First-principles data

r2SCAN run on rhombohedral Al2GaB2As5 [R3m, rhombohedral] finished: energy of formation = -0.18 eV per atom
WC run on monoclinic Ca4Cl5F3 [Pm, monoclinic] (remark: doubtful) finished: hole mass (harmonic mean over directions) = 5.545 m_e
r²SCAN0 run on orthorhombic Ba4PBr5 [Immm, orthorhombic] finished: calculated band gap = 3.17 eV
PBEsol run on orthorhombic ZnCd3Te3S [Pmm2, orthorhombic] finished: lowest optical phonon at the zone centre (negative if imaginary) = 29.68 cm⁻¹